DFT results

Formula & System & Theory & Remark & Result \\
\hline
(101)-oriented alpha-cristobalite SiO$_2$ with 4.9 Q3 Si-OH surface sites per nm² & band of the O-H stretch of weakly hydrogen-bonded OH bonded to Si (the 2nd highest in wavenumber of 3 such; 2 modes per cell) at the reacting site after the step O-H* + HfCp2Cl2 → O-Hf(C5H5)2Cl* + HCl, 1.6 nm² cell & rev-vdW-DF2 & such values missed their lab check in r2SCAN+rVV10; the product may have lower forms & intensity-weighted band center in the harmonic approximation 3588 cm⁻¹ \\
CH$_3$O adsorbed on the Ru(10$\bar{1}$5) surface precovered with 8.9 × 10^14 CO/cm² & 1.35 nm² cell & RPBE//rev-vdW-DF2 & the same calculation in rev-vdW-DF2 missed its lab check on clean surfaces; the layer rearranges into a higher form than its reference, and a lower one may exist; the search may have missed a lower arrangement of the layer & E$_{form}$ (ref. CH$_4$(g), H$_2$O(g), H$_2$(g)) 1.36 eV; change in adsorption energy relative to the clean surface (positive = weaker binding) 0.70 eV \\